Calculated properties

[optB88-vdW] Cd3SbClI2 (Pm, monoclinic), Br on the I site (Br_{I}) (2-fold site), substitution level 1/8: substitution energy = -0.19 eV
[PET-OMat-S (machine-learned potential)] YSc2Al (P4mm, tetragonal): bulk modulus = 56 GPa